First-principles data

Q: What does PBE+D3(BJ) give for Sn2S3Se (space group Cm)?
A: The formation energy is -0.48 eV/atom.

Q: What does MACE-MPA-0 (machine-learned potential) give for TiLi2O3 (space group No. 15)?
A: The formation energy is -2.76 eV/atom.
When TiLi2O3 (A) is measured, the formation enthalpy is -1670.7 kJ/mol (298 K).

Task: estimate the PBEsol result for WMo2Ge4Si2 (space group C2/m).
Answer: formation energy -0.28 eV/atom

Q: What does r2SCAN give for InAl2ScN4 (space group No. 47)?
A: The formation energy is -1.00 eV/atom.

Q: What does PBEsol give for Al2GaInO6 (space group No. 146)?
A: The formation energy is -2.44 eV/atom.

Task: estimate the PBE result for HfO2 (space group No. 137) (remark: doubtful: it includes the strain energy of another functional's geometry).
Answer: formation energy -3.51 eV/atom
In the lab, HfO2 (monoclinic, P21/c) shows a formation enthalpy of -1144.7 kJ/mol (298 K).

Task: estimate the PBEsol result for Al2Mg3Si3N8 (space group No. 6).
Answer: formation energy -1.22 eV/atom

Task: estimate the r2SCAN result for AlGaAsSb (space group No. 6).
Answer: formation energy -0.36 eV/atom

Q: What does PBE give for Hg2SSe (space group No. 156) (remark: doubtful)?
A: The formation energy is -0.21 eV/atom.

Task: estimate the PBEsol result for GaBiTe3 (space group No. 12).
Answer: formation energy -0.01 eV/atom

Task: estimate the PBE+D3 result for Ga4S3Te3 (space group No. 8) (remark: doubtful: it includes the strain energy of another functional's geometry).
Answer: formation energy -0.36 eV/atom

Task: estimate the PBEsol result for Cu3TaSe3S (space group R3m).
Answer: formation energy -0.52 eV/atom